First-principles data

We ran TM on a neutral C interstitial in TiPdNi4 (F-43m) (24-atom cell) and found that its density of states within about 0.4 eV of the Fermi level is 0.969 states/eV per atom.